Simulation summary

Within PBEsol, Zr2Hf3CN4 (I4mm, no. 107) is found to have a min. optical phonon freq. at Γ (imag. as negative) of 94.08 1/cm. ordered Sn0.5Ge0.25Si0.25O2 (Imm2, no. 44) was studied in PBEsol, where its min. optical phonon freq. at Γ (imag. as negative) equals 125.2 1/cm. Within PBEsol, Cd6S2Se3Te (P31m, no. 157) is found to have a min. optical phonon freq. at Γ (imag. as negative) of 34.12 1/cm. Within BEEF-vdW, Al2InZn2 (I4/mmm, no. 139) is found to have a min. optical phonon freq. at Γ (imag. as negative) of 64.32 1/cm. ZnTaTi2 (P4/mmm, no. 123) was studied in MACE-MPA-0 (machine-learned potential), where its min. optical phonon freq. at Γ (imag. as negative) equals 129.7 1/cm. Within PBEsol, LiVSe2 (R3m) is found to have a min. optical phonon freq. at Γ (imag. as negative) of 152.7 1/cm. Within PET-OMat-S (machine-learned potential), CoRhAs2 (P21/m) is found to have a min. optical phonon freq. at Γ (imag. as negative) of 99.52 1/cm. Within PET-MAD-S 1.6 (machine-learned potential), ordered Hf0.5Zr0.5NbN2 (P3m1, no. 156) is found to have a min. optical phonon freq. at Γ (imag. as negative) of 105.8 1/cm. Bi2Ni3Te2 (C2/m, no. 12) was studied in PET-OMat-S (machine-learned potential), where its min. optical phonon freq. at Γ (imag. as negative) equals 54.76 1/cm. Hf3Sc2N4 (P-3m1, no. 164) was studied in PBEsol, where its min. optical phonon freq. at Γ (imag. as negative) equals 64.84 1/cm. Ag3SiTe4 (I-42m, no. 121) was studied in MACE-MPA-0 (machine-learned potential), where its min. optical phonon freq. at Γ (imag. as negative) equals 34.04 1/cm. AuPd2Zr2 (Cmcm, no. 63) was studied in PET-OMat-S (machine-learned potential), where its min. optical phonon freq. at Γ (imag. as negative) equals 30.33 1/cm.